DFT results

| Crystal | Space group | System | Theory | Result |
|---|---|---|---|---|
| Nb2Ti3C5(100) slab | C2/m | d_slab = 8.9 Å | PET-OMAD-S (machine-learned potential) | surface energy 3.9 J/m2 |
| LaPd2SbP(100) slab | P4/nmm | d_slab = 8.9 Å | DFT (PBEsol) | workfunction 4.2 eV |